First-principles data

We ran r2SCAN+U on the (10-1) facet of double perovskite Sr2NiUO6 (outermost layer half a layer of O, subsurface half a layer of O and O, from the bulk band edges) and found that its electron affinity is 3.8 eV. When the (01-12) facet of rhombohedral NaN3 (outermost layer N, subsurface NaN) is calculated with r2SCAN, the tensile surface stress averaged over directions is -0.4 N/m. When Co migration by the interstitial mechanism in ZrO2 (monoclinic, charge +2, unpaired electrons: 1) is calculated with RPA+ on HSE06's orbitals (remark: If the spin changes on the way, to 3 unpaired electrons, the barrier in r2SCAN could be as low as 2.90 eV; If the spin changes on the way, to 3 unpaired electrons, the barrier in HSE06 could be as low as 2.59 eV; this method missed its lab check), the migration barrier (along [1 0 1]) is 3.50 eV. We ran r2SCAN on the (10-10) facet of Ti2N2S (space group No. 194) (outermost layer half a layer of S, subsurface TiN) and found that its tensile surface stress averaged over directions is 2.5 N/m. We ran HSE06 on the (111) facet of La2Zr2O7 (space group No. 12) (outermost layer O, subsurface O and La, from the bulk band edges) and found that its electron affinity is 1.0 eV. We ran HSE06 on antisite N on the Si sublattice in BaSi7N10 (space group No. 7) (2a position with (x, y, z) = (0.42, 0.03, 0.34)) (remark: further charges may be stable) and found that its transition level above valence band (+1/-1) is 1.43 eV, its transition level below conduction band (+1/-1) is 3.84 eV, its transition level above valence band (-1/-2) is 3.28 eV, its transition level below conduction band (-1/-2) is 2.00 eV, its transition level above valence band (-2/-3) is 3.83 eV and its transition level below conduction band (-2/-3) is 1.45 eV. When the neutral In vacancy in Pt5InSi (space group No. 123) (In-rich) is calculated with r2SCAN (remark: ends as Pt on In's site beside a vacancy of Pt), the unrelaxed formation energy is 3.47 eV and the change of net moment is 0.0 μB. When a Co dopant on a Zn site in wurtzite ZnSe is calculated with r2SCAN with HSE06 band edges, the zero phonon line (hole capture at charge -1) is 2.18 eV, the relaxation energy (hole capture at charge -1) is 0.20 eV, the mean phonon energy (hole capture at charge -1) is 21 meV, the lower bound on the Huang Rhys factor (hole capture at charge -1) is 9.5, the classical barrier to nonradiative capture (hole capture at charge -1) is 4.98 eV and the emission peak if radiative (hole capture at charge -1) is 1.99 eV.